{"formula": "gas-phase reaction OsCp2 + H2O → OsCp(OH) + CpH", "xc": "r2SCAN-D4//PBE0-D3(BJ)", "remark": "not checked against measurements; the saddle lies below the separated products; the barrier from the reactants' complex may be much higher", "activation enthalpy at 298 K (one step, from separated reactants) [kJ/mol]": 180.4}
{"formula": "gas-phase ligand-exchange reaction MoOCl3 + SiH2I2 → MoOCl2I + SiH2ClI", "xc": "ωB97M-V//ωB97X-D3(BJ)", "remark": "not checked against measurements", "activation enthalpy at 298 K (from separated reactants, doublet path) [kJ/mol]": 23.7}
{"formula": "gas-phase reaction GaH2F → GaH + HF", "xc": "ωB97M-V//PBE0-D3(BJ)", "remark": "not checked against measurements", "activation enthalpy at 298 K (one step) [kJ/mol]": 230.4, "Gibbs energy of activation at 298 K and 1 bar (one step) [kJ/mol]": 228, "Gibbs energy of activation at 500 K and 1 bar (one step) [kJ/mol]": 226, "Gibbs energy of activation at 700 K and 1 bar (one step) [kJ/mol]": 225}
{"formula": "the gas-phase reaction Sn(NEt2)4 + H2O → Sn(NEt2)3(OH) + HNEt2", "xc": "PBE0-D3(BJ)", "remark": "not checked against measurements; the barrier from the reactants' complex may be much higher", "activation enthalpy at 298 K (one step, from separated reactants) [kJ/mol]": -1.3, "activation entropy at 298 K and 1 bar (one step, from separated reactants) [J/(mol K)]": -162}
{"formula": "the gas-phase reaction Ta(iBu)Cl4 → TaHCl4 + Me2C=CH2", "xc": "CCSD(T)//PBE0-D3(BJ)", "remark": "not checked against measurements; the saddle lies below the separated products", "activation enthalpy at 298 K (one step) [kJ/mol]": 82.9}
{"formula": "ScCl3 + N2H4 → Sc(NH2NH)Cl2 + HCl (gas-phase protonolysis)", "xc": "ωB97M-V//ωB97X-D3(BJ)", "remark": "this method missed its lab check on activation energies; the saddle lies below the separated products", "activation enthalpy at 298 K (from separated reactants, singlet path) [kJ/mol]": -19.1}
{"formula": "gas-phase reaction MoCl5 + Si(NH2)4 → Mo(NHSi(NH2)3)Cl4 + HCl", "case": "second reactant: a molecular model of an amino group; surface modeled: silicon nitride", "xc": "ωB97M-V//ωB97X-D3(BJ) (ωB97X-V for some structures)", "remark": "not checked against measurements; another of the model's groups binds in the highest saddle, which may lie too low", "activation enthalpy at 298 K (from separated reactants, doublet path) [kJ/mol]": -18.2}
{"formula": "the gas-phase reaction GaCl2(NiPr2) → GaHCl2 + iPrN=CMe2", "xc": "r2SCAN-D4//PBE0-D3(BJ)", "remark": "not checked against measurements", "activation enthalpy at 298 K (one step) [kJ/mol]": 130.5}
{"formula": "gas-phase reaction Zr(OEt)4 + HF → ZrF(OEt)3 + EtOH", "xc": "PBE0-D3(BJ)", "remark": "not checked against measurements; the reactants first form a complex; the barrier from the reactants' complex may be much higher", "activation enthalpy at 298 K (one step, from separated reactants) [kJ/mol]": -43.6, "activation entropy at 298 K and 1 bar (one step, from separated reactants) [J/(mol K)]": -144}
{"formula": "the gas-phase addition MoO2I2 + SiH2Cl2 → MoO(SiH2ClO)ClI2", "xc": "PBE0-D3(BJ)//ωB97X-D3(BJ)", "remark": "not checked against measurements", "activation enthalpy at 298 K (from separated reactants, singlet path) [kJ/mol]": 61.9}
{"formula": "MoBr4 + HI → MoBr3I + HBr (gas-phase protonolysis)", "xc": "r2SCAN-D4//ωB97X-D3(BJ)", "remark": "the same calculation in ωB97M-V missed its lab check on activation energies", "activation enthalpy at 298 K (from separated reactants, triplet path) [kJ/mol]": 51.9}
{"formula": "the gas-phase protolysis WCl6 + HCOOH → W(HCOO)Cl5 + HCl", "xc": "r2SCAN-D4//ωB97X-D3(BJ)", "remark": "the same calculation in ωB97M-V missed its lab check on activation energies; part of the path wasn't followed, so the barrier may be higher", "activation enthalpy at 298 K (from separated reactants, singlet path) [kJ/mol]": 87.5}
{"formula": "gas-phase reaction SiH3(NEt2) + H2O → SiH2(NEt2)(OH) + H2", "xc": "CCSD(T)//PBE0-D3(BJ)", "remark": "not checked against measurements; the barrier from the reactants' complex may be much higher", "activation enthalpy at 298 K (one step, from separated reactants) [kJ/mol]": 131.2}
{"formula": "the gas-phase oxidative addition Ir(Me-amd)(CO) + NH3 → IrH(Me-amd)(NH2)(CO)", "case": "Me-amd: N,N'-dimethylacetamidinate", "xc": "ωB97M-V//ωB97X-D3(BJ)", "remark": "this method missed its lab check on activation energies", "activation enthalpy at 298 K (from separated reactants, singlet path) [kJ/mol]": -48.4}
{"formula": "gas-phase oxidative addition Pt(CH3)2(cod) + CH4 → PtH(CH3)3(cod)", "case": "cod: 1,5-cyclooctadiene", "xc": "PW6B95-D3(BJ)//ωB97X-D3(BJ)", "remark": "the same calculation in ωB97M-V missed its lab check on activation energies", "activation enthalpy at 298 K (from separated reactants, singlet path) [kJ/mol]": 216.7}
{"formula": "the gas-phase protolysis CoCp(CO)2 + HCl → CoCl(CO)2 + CpH", "xc": "PW6B95-D3(BJ)//ωB97X-D3(BJ)", "remark": "the same calculation in ωB97M-V missed its lab check on activation energies", "activation enthalpy at 298 K (from separated reactants, triplet path) [kJ/mol]": 57.3}